Calculated properties

According to r2SCAN+rVV10, substitutional phosphorus on the antimony site (P_Sb) in Sb2Se2Te (R-3m, No. 166) (1 in 14) has a lattice constant a of 4.118 Å, a lattice constant c of 29.82 Å, a mean distance from the doped site to its 6 nearest neighbours of 2.863 Å and a change in volume per atom of 0.254 %.
At the SG4 level, the (010) facet of Ca6Zn5Ga (Cmmm, No. 65) (15.3 Å film) (remark: doubtful: it includes the strain energy of another functional's geometry) shows a surface energy of 0.77 J/m².
According to HLE17, MnCr2WO8 (Cmmm) has a magnetic moment of 0.75 μB per atom.
At the TM level, the (010) facet of Au3Sn2 (Fdd2, No. 43) (7.0 Å film) (remark: doubtful) shows a density of states within about 0.2 eV of the Fermi level of 0.471 states/eV per atom.
At the HSE06 hybrid DFT level, HfMo2O8 (P-3m1, No. 164) shows a calculated band gap of 4.74 eV.
At the SevenNet-0 (machine-learned potential) level, Pd3Pt3NiSn (Amm2, No. 38) shows a shear modulus (Hill average) of 44.10 GPa, a Young's modulus (Hill average) of 122.5 GPa, a highest zone-centre vibration of the computed cell of 167.7 cm⁻¹, a Poisson's ratio (Hill average) of 0.389, a longitudinal speed of sound in a polycrystal of 4.113 km/s and a transverse speed of sound in a polycrystal of 1.750 km/s.
According to HSE06 hybrid DFT, Hf2Mo3Cr (R-3m, No. 166) has a density of states within about 0.4 eV of the Fermi level of 0.438 states/eV per atom.
According to HSE06 hybrid DFT, a neutral missing oxygen atom (v_O) (site 6 of 6) in La2YScO6 (Pm, No. 6) (30-atom cell) has a calculated widest gap near the Fermi level of 3.698 eV and a calculated gap between filled and empty levels of 1.236 eV.
According to DFT (PBEsol), CaSc4Ni5 (P4/mmm, No. 123) has a bulk modulus of 98 GPa.
According to PET-MAD-S 1.6 (machine-learned potential), TiGa2F8 (C2/m) has a lowest optical phonon at the zone centre (negative if imaginary) of 35.64 cm⁻¹.
At the r2SCAN+D3(BJ)+SOC level, a sheet of Ta3TeI7 (P63mc) (1 layer) (remark: doubtful) shows an electron affinity of 4.47 eV.
At the r2SCAN meta-GGA level, Hf15B3CN11 (Cm, No. 8) shows a density of states within about 0.4 eV of the Fermi level of 0.221 states/eV per atom.
At the r2SCAN meta-GGA level, a neutral Cs vacancy in CsHF (C2/m) (24-atom cell) shows a net spin moment of the cell of 1 μB and a largest spin moment on one atom of 0.081 μB.
According to optB86b-vdW, Sn substituting for Al (8-fold site) in LaPt4Al3 (R-3m) (1 in 21) (remark: doubtful: it includes the strain energy of another functional's geometry) has a substitution energy of 2.27 eV.
According to HSE06 hybrid DFT, substitutional arsenic on the germanium site (As_Ge) (site 1 of 2) in GeSi3 (P-4m2, No. 115) (1 in 12) has a substitution energy of 0.60 eV.
According to PET-OMat-S+D3(BJ) (machine-learned potential), neutral antisite phosphorus on the arsenic sublattice (P_As) (site 2 of 2) in Ga6NP3As2 (Pm, No. 6) (24-atom cell, from the pure elements) has a formation energy of -0.30 eV.